Calculated properties

At the RPBE on r2SCAN+rVV10 geometries level, single Cd atom on free-standing ML h-BN with an N-rich 5-7 tilt grain boundary (N-N bonds, misorientation 21.8°) (remark: not checked against measurements) shows a permeation barrier through the sheet from the upper side, relative to the adsorption site where the atom lands of 5.32 eV and a penetration barrier from below, relative to the landing site of 5.31 eV.
According to optB88-vdW//rev-vdW-DF2, the reaction Ni(CH2CHCH2)2* → Ni(CH2CHCH2)* + CH2CHCH2* on Ni-terminated δ-Ni2Si(100) (axes b < a < c) precovered with 6.7 CH3 per nm² (1.05 nm² cell) (remark: the same calculation in rev-vdW-DF2 missed its lab check on clean surfaces' barriers; the layer rearranges into a higher form than its reference, and a lower one may exist; DFT didn't follow the whole path) has an activation energy (Ea) relative to the adsorbed reactant state of 1.59 eV and a transition-state energy referenced to the vapour-phase reactant of 0.93 eV.
At the r2SCAN-D4//ωB97X-D3(BJ) level, the reactant complex of the gas-phase oxidative addition Ru(CH3)Cp(CO) + H2O → RuH(CH3)Cp(OH)(CO) (2S+1 = 1) (remark: not checked against measurements) shows a H_rel (298 K, separated reactants as zero) of -65.0 kJ/mol.
According to HSE06 ΔSCF on r2SCAN+rVV10 geometries, a Ta atom (in Cl4Ta; bonded to 4 Cl, and to 2 O of the surface) of the adsorbed product of the step O-H* + TaCl5 → O-TaCl4* + HCl on amorphous HfO2 surface with OH at an areal density of 6.7 nm⁻² (adsorption density 0.84 nm⁻²) (remark: not checked against measurements; one small patch, and a learned potential made the glass; the product may have lower forms; less sure for a transition metal in a compound) has a tantalum 4f7/2 core-electron binding energy shift (ΔCEBE) from Ta bonded to 5 Cl in gaseous TaCl5 of -2.60 eV.
According to HSE06-D3(BJ)//r2SCAN+rVV10, the reaction BH3(g) → BH2* + H* (dissociative adsorption; BH2 goes to the Ge atom and H to the Si atom) at the two atoms of one dimer (bare Si and bare Ge) on clean Si0.5Ge0.5(001)-(2×1) surface, pseudomorphically strained to Si (−2.0% strain) (2.36 nm² surface cell) (remark: r2SCAN+rVV10 missed its lab check on barriers; one random arrangement of the alloy) has an activation barrier from the adsorbed state of 0.12 eV and an apparent activation energy (TS relative to the separated reactants) of -1.62 eV.
At the HSE06 level, the vacancy–carbon complex (VSi–CSi) in 4H-SiC [#186] (hexagonal–hexagonal Si site pair, spin magnetic moment per defect of 1 μB at charge +1 and 0 μB at charge 0) (remark: the same atoms are lower as another defect; may be a broken-symmetry spin state; the spin is unsure) shows a ΔQ (+1/0) of 1.65 amu^½ Å and a largest atomic displacement between the +1 and 0 charge states of 0.29 Å.
At the PBEsol level, randomly placed Ru atoms on Al sites in RuAl [Pm-3m] (11.8 per 100 lattice sites, or 24% of the Al sites, begun with parallel moments) shows a minimum Al–Al nearest-neighbor distance of 2.81 Å, a smallest separation between any aluminum atom and its nearest ruthenium neighbour of 2.46 Å and a minimum Ru–Ru nearest-neighbor distance of 2.47 Å.
According to r2SCAN+rVV10, an adsorbed Au monomer on compressively strained Al(111) (1.5%, biaxial) has an energy change on exchange with a surface atom of 0.284 eV.
At the PBE0-D3(BJ) on r2SCAN+rVV10 geometries level, one H2 molecule in non-crystalline GeO2 (remark: not checked against measurements; a learned potential made the glass; in some cells one of the path's saddles is unconfirmed, so the barrier may be too low, or the top is approximate, as no saddle converged) shows a gas permeation barrier, taken as the maximum insertion energy along the easiest path through the glass with respect to the free gas (median of 5 supercells) of 0.20 eV and an energy barrier for diffusion along the easiest path through the glass (highest point minus lowest-energy site, median of 5 supercells) of 0.36 eV.
According to PBEsol, atomic iodine adsorbed on the (111) surface of Cu [#225] (I* on the hcp site in the middle of the terrace (CN = 3 to terrace Cu), one adsorbate per 7.6 Å step length, non-reconstructed (332) vicinal slab, 11.7 Å terraces, close-packed B-step with a triangular microfacet) has a vertical distance above the unrelaxed terrace plane of 2.14 Å and a d_min(I-Cu) of 2.62 Å.
According to r²SCAN, Ir interstitial in a-SiOCN with 11% H (charge state q = +1, electron chemical potential at midgap, average over the cells' most stable sites) (remark: not checked against measurements; the glass is a bond-switching model) has a solution energy relative to bulk Ir of 3.72 eV and a solution energy relative to a free Ir atom of -3.38 eV.
According to r2SCAN+rVV10, rock salt ZnS with Ca on 50% of the cation sites (stress-free, one quasi-random Zn24Ca24S48 cell) (remark: not checked against measurements) has a lattice constant a of 5.442 Å.
According to r2SCAN+rVV10, antipolar orthorhombic (Pbca) ZrO2 with Sn on 6.25% of the cation sites (clamped to the polar phase's (001) plane at -2% biaxial strain, in its own lowest orientation, one quasi-random Zr30Sn2O64 cell) (remark: not checked against measurements) has a theoretical band gap Eg (counting any defect levels) of 4.16 eV.
According to harmonic transition-state theory on optB88-vdW//rev-vdW-DF2, the reaction AlH3(N(CH3)3)* → AlH2(N(CH3)3)* + H* on Al/Rh-terminated RhAl(110) precovered with 15.8 Rh per nm² (1.01 nm² cell) (remark: the same calculation in rev-vdW-DF2 missed its lab check on clean surfaces' barriers; may be too fast, as any rise to the separated fragments isn't counted) has a log₁₀ of the surface reaction probability per collision from the gas phase at 300 °C of 0.0.
At the transition-state theory on r2SCAN+rVV10 level, the reaction Si-O + H2 → Si-H + H-O of one molecule with one Si-O bond in non-crystalline ZrSiO4 (at a 1.67 Å scissile bond chosen as representative, where the attacked silicon has 4 O ligands and the leaving oxygen binds 1 Si and 2 Zr at 126° and 129° to the bond) (remark: not checked against measurements; a learned potential made the glass; the search is unsure in glasses with a metal; no tunnelling or back reaction) shows a lg r at 400 °C (reaction frequency r per bond in s⁻¹, gas uptake equilibrated at 1 bar) of -12.4 and a lg r at 900 °C (reaction frequency r per bond in s⁻¹, gas uptake equilibrated at 1 bar) of -4.3.
According to r2SCAN+rVV10, the band of the symmetric C-H stretch of CH3 bonded to O (one mode per cell) at the reacting site before the step OMe* → O* + CH3* (earlier: OMe is adsorbed alone) on bare Mo(110) (1.1 nm² cell) (remark: not checked against measurements) has an out-of-plane IR intensity per cell of 18 km/mol.
At the HISS level, a near-interface Si dangling bond with three O neighbours in SiO2/Si(001) (model 2) (2.6 Å into the amorphous SiO2 from interface 1, total charge 0, reaction: Si-H + H2S → Si-SH + H2) (remark: one path at one site in one model; more than one step, with one saddle converged; not checked against measurements) shows an energy of the transition state with respect to a lone neutral passivated site and a free H2S molecule of 2.78 eV.
According to r2SCAN ΔSCF on HSE06 geometries, a Si atom (bonded to 4 O at 1.56 to 1.79 Å; 3.5 Å from the defect's centre; 2.9 Å into the amorphous SiO2 from the interface) at an O vacancy (charge +2; 3.4 Å into the amorphous SiO2 from the interface) in a stack of monoclinic HfO2(001) on amorphous SiO2 (remark: atoms' shifts narrowly missed their lab check; one small model of the interface; atoms move off their sites; the frozen core made Si's shifts 12% too large in test molecules) has a XPS binding-energy shift of Si 2p from the same atom's defect-free value of 1.06 eV.
According to r²SCAN, an O atom (bonded to 1 In and 3 Zn; 3.26 Å from the defect) at an O vacancy (charge +2; the missing O was bonded to 4 In; nearest metals In at 2.2 Å, In at 2.3 Å, In at 2.4 Å, In at 2.8 Å and Zn at 3.2 Å) in amorphous In-Zn mixed oxide with a molar In-to-Zn ratio of 1:1 (remark: not checked against measurements; a learned potential made the glass; without the cell's charged background, about 0.2 eV higher per unit of positive charge; with the core hole its sign may differ) has an initial-state contribution to the O 1s binding energy shift from the average over O atoms in the defect-free film of 0.98 eV and a defect-induced initial-state shift in the O 1s binding energy of the same atom of 0.35 eV.
At the HISS level, interstitial oxygen in amorphous indium gallium zinc oxide (In:Ga:Zn = 1:2:1) (at a site where it rests at charge 0 as a peroxide ion, with O bonded to Ga at 1.87 Å, Zn at 2.22 Å, and O bonded to Zn at 1.96 Å, In at 2.15 Å, Fermi level at the conduction band minimum, against ½O2) (remark: a learned potential made the glass; not checked against measurements, and a related check on crystals missed; one site in one model; includes a lasting rearrangement of the glass) shows a formation energy at charge -2 of -2.20 eV.
According to RPBE on r2SCAN geometries, Fe on Al's site in ScAl [Pm-3m] has a local magnetic moment on Fe of 1.82 μ_B.
At the RPBE//rev-vdW-DF2 level, the reaction Ni(tmeda)Cl2* → NiCl2* + tmeda* on Al/Ni-terminated NiAl(110) precovered with 7.3 CH3 per nm² (1.64 nm² cell, tmeda: tetramethylethylenediamine) (remark: the clean surface's value is doubtful; DFT didn't follow the whole path; may be bound too weakly, as this method favours another spin; it binds differently on the clean surface) shows a transition-state destabilization relative to the clean surface, both energies referenced to the gas (positive = less stable) of 1.36 eV.
At the PBEsol level, chromium at the coincidence-lattice interface of copper (111) with the nitrogen-terminated (0001) face of WC-type TaN (areal solute density 1/0.66 nm⁻², commensurate 4:3 surface cells, θ = 30°, ε(TaN) = -0.6%, -0.6%) (remark: the same calculation in r2SCAN missed its lab check; an idealized interface, with no sites tried inside the TaN; the two sides sheared, so it depends on the coverage; the fracture surfaces are metastable) shows a change in Griffith work of interfacial separation per solute atom (Rice-Wang, negative if embrittling), solute on the TaN fracture surface of -0.92 eV.
According to r2SCAN+rVV10, the reaction Zn-O + HF → Zn-F + H-O of one molecule with one Zn-O bond in non-crystalline Zn2SiO4 (representative Zn–O bond of 1.95 Å, attacked Zn 4-coordinated by O, leaving O bonded to 1 Si and 2 Zn at 109° and 135° to the bond, product state) (remark: a learned potential made the glass; other bonds change too; the attacked bond doesn't fully break) has a QTAIM charge of the attacked Zn center of 1.41 e, a Bader effective charge of the departing O atom of -1.44 e, a net Bader charge on the reacting molecule's F of -0.76 e and an atoms-in-molecules (AIM) net charge of the transferred hydrogen of 0.66 e.